Simulation summary

Task: estimate the r²SCAN result for V_O–2H complex near the interface of a-HfO2 on a-InGaZn4O7 (0.6 Å into the amorphous InGaZn4O7 from interface 1) (remark: one site in one model; one charge is only metastable; the glass itself may hold the carrier; the same calculation in HSE06 missed its lab check).
Answer: transition level above valence band of amorphous InGaZn4O7 (+2/0) 2.27 eV

Task: estimate the TASK result for a Zn vacancy plus added H near the amorphous Al2O3/amorphous InGaZn4O7 interface (2.4 Å into the amorphous InGaZn4O7 from interface 1) (remark: one site in one model; one charge is only metastable; the glass itself may hold the carrier; the same calculation in HSE06 missed its lab check).
Answer: transition level above valence band of amorphous InGaZn4O7 (+1/0) -0.08 eV, transition level above valence band of amorphous InGaZn4O7 (+1/-1) -0.05 eV and transition level above valence band of amorphous InGaZn4O7 (0/-1) -0.03 eV